compound  space group  case  method  remark  result
alpha-aluminium oxide  #167  C-N pair (C_O–N_O), charge +2, C1 symmetry, local vibrational mode: the 2nd highest of 2  r2SCAN  its lab check passed, but had no case like this; may lie within the host's longitudinal optical band  harmonic ¹⁴N → ¹⁵N isotope shift for the defect N atom -12.8 cm^-1; ¹²C→¹³C isotope shift of the harmonic frequency for the defect's C atom -5.9 cm^-1; change in harmonic vibrational frequency on ¹⁸O labelling of one ¹⁶O lying 1.53 Å from the C of the defect -4.1 cm^-1
zinc-blende cadmium(II) telluride  -  P-H pair (P_Te–H_i), charge 0, C3v symmetry, local vibrational mode: the 3rd highest of 4, 2-fold degenerate  r2SCAN  the structure may be metastable in r2SCAN  H→D isotope shift of the defect's harmonic vibrational frequency -14.6 cm^-1; harmonic isotopic frequency ratio ω_H/ωD (D substituted for the H atom of the defect) 1.054
beta-gallia  #12  Mg-Si pair (Mg_Ga–Si_Ga), charge 0, at a 6-fold site of Ga and a 4-fold site of Ga, C1 symmetry, local vibrational mode: the 3rd highest of 4, mainly a stretch of O-Si  r2SCAN  its lab check passed, but had no case like this  change in harmonic wavenumber when the defect's silicon-28 atom is replaced by silicon-30 -7.7 cm^-1; change in harmonic vibrational frequency on ¹⁸O labelling of one ¹⁶O lying 1.65 Å from the Si of the defect -18.2 cm^-1
4H-carborundum  -  B-Sc pair (B_Si–Sc_Si), 4H polytype, charge 0, C1 symmetry, local vibrational mode: the 2nd highest of 3, mostly of atoms other than the defect's B, in a phonon gap  r2SCAN  its lab check passed, but had no case like this  Δω_harm (¹¹B→¹⁰B at defect B) 0.6 cm^-1
zircon (ZrSiO4)  -  interstitial H (H_i), charge +1, C1 symmetry, local vibrational mode: the 3rd highest of 4, a bend or wag of H across its bond to O, in a phonon gap  r2SCAN  its lab check passed, but had no case like this  change in harmonic vibrational frequency on ¹⁸O labelling of one ¹⁶O lying 1.00 Å from the H of the defect -4.4 cm^-1
wurtzite AlN  P63mc  B on Al's site next to Zr on Al's site, charge -1, Cs symmetry, local vibrational mode: the 2nd highest of 2  r2SCAN  may lie within the host's longitudinal optical band  Δω_harm (¹¹B→¹⁰B at defect B) 25.7 cm^-1
2H-tungsten(IV) selenide  -  O-vacancy pair (O_Se–V_Se), 2H polytype, at the measured lattice, charge -1, Cs but nearly C3v symmetry, local vibrational mode: the 2nd highest of 3  r2SCAN  -  harmonic ¹⁶O → ¹⁸O isotope shift for the defect O atom -26.8 cm^-1
hexagonal La2O3  P-3m1  N on O's site next to N on O's site, charge +4, at a 4-fold site of O, Ci but nearly C2h symmetry, local vibrational mode: the only one, mainly a stretch of N-N  r2SCAN  its lab check passed, but had no case like this  change in harmonic vibrational wavenumber upon ¹⁵N labeling of both ¹⁴N atoms in the defect -76.1 cm^-1
cubic gallium(III) arsenide  -  Mg-O pair (Mg_Ga–O_As), charge 0, Cs symmetry, local vibrational mode: the 4th highest of 4  r2SCAN  may lie within the host's longitudinal optical band  harmonic ¹⁶O → ¹⁸O isotope shift for the defect O atom -0.9 cm^-1
cubic yttrium(III) oxide  #206  Zr-O pair (Zr_Y–O_i), charge +1, C1 symmetry, local vibrational mode: the only one, mainly a stretch of O-O  r2SCAN  its lab check passed, but had no case like this  harmonic ¹⁶O → ¹⁸O isotope shift for the defect O atom -23.9 cm^-1; isotopic shift in harmonic frequency on substituting ¹⁸O for ¹⁶O at a site 1.48 Å from the defect's O -27.0 cm^-1
HfZrO4  Pc  Al on Hf's site next to Si on Hf's site, polar orthorhombic phase, Hf and Zr in alternate (001) planes, charge -1, C1 symmetry, local vibrational mode: the highest of 3  r2SCAN  its lab check passed, but had no case like this  change in harmonic wavenumber when the defect's silicon-28 atom is replaced by silicon-30 -10.9 cm^-1; change in harmonic vibrational frequency on ¹⁸O labelling of one ¹⁶O lying 1.64 Å from the Si of the defect -11.3 cm^-1
bixbyite indium sesquioxide  #206  Si-Si pair (Si_In–Si_In), charge +2, C1 symmetry, local vibrational mode: the 5th highest of 8 found about its light atoms, mainly a stretch of O-Si  r2SCAN  its lab check passed, but had no case like this; further local modes may be missing  isotopic shift of the harmonic frequency on replacing both ²⁸Si atoms of the defect with ³⁰Si -5.6 cm^-1; change in harmonic vibrational frequency on ¹⁸O labelling of one ¹⁶O lying 1.70 Å from the Si of the defect -27.5 cm^-1
C  Fd-3m  Sn on C's site next to interstitial C, charge -1, Cs symmetry, local vibrational mode: the 5th highest of 5 found about its light atoms, mostly of atoms other than the defect's C  r2SCAN  the defect has a further local mode, which wasn't calculated  ¹²C→¹³C isotope shift of the harmonic frequency for the defect's C atom -2.2 cm^-1
α-gallium(III) nitride  -  In-Si pair (In_Ga–Si_Ga), charge +1, C1 symmetry, local vibrational mode: the highest of 7, mainly a stretch of N-Si  r2SCAN  -  change in harmonic wavenumber when the defect's silicon-28 atom is replaced by silicon-30 -5.2 cm^-1; change in harmonic vibrational frequency upon ¹⁵N labeling of one ¹⁴N located 1.76 Å from the Si of the defect -17.1 cm^-1
rock-salt magnesia  -  B-Sc pair (B_Mg–Sc_Mg), charge 0, C1 symmetry, local vibrational mode: the highest of 2  r2SCAN  its lab check passed, but had no case like this  Δω_harm (¹¹B→¹⁰B at defect B) 26.7 cm^-1; change in harmonic vibrational frequency on ¹⁸O labelling of one ¹⁶O lying 1.47 Å from the B of the defect -12.9 cm^-1
2H-MoS2  P63/mmc  O on S's site next to Ti on Mo's site, 2H polytype, at the measured lattice, charge -2, Cs symmetry, local vibrational mode: the highest of 3  r2SCAN  -  harmonic ¹⁶O → ¹⁸O isotope shift for the defect O atom -25.1 cm^-1